DFT results

crystal & system & method & remark & reaction threshold energy from thermochemistry at 0 K [eV] \\
\hline
gas-phase dissociative ionization e⁻ + ZrCl4(PMe3) → ZrCl3(PMe3) + Cl⁺ + 2 e⁻ & - & ωB97M-V//ωB97X-D3(BJ) & not checked against measurements & 17.63 \\
the gas-phase dissociative ionization e⁻ + ZnHCl → ZnCl⁺ + H + 2 e⁻ & - & r2SCAN-D4//ωB97X-D3(BJ) & not checked against measurements & 12.47 \\
gas-phase negative ion formation via e⁻ + TaOCl$_3$ → TaCl$_3$⁻ + O & - & B2GP-PLYP-D3(BJ)//ωB97X-D3(BJ) & not checked against measurements; a ground state's spin is unsure & 7.08 \\
C$_2$H$_3$ + H⁺ + 2e⁻ channel in the electron ionization of gas-phase C$_2$H$_4$ & parent molecule: ethylene & CCSD(T)//ωB97X-D3(BJ) & - & 18.30 \\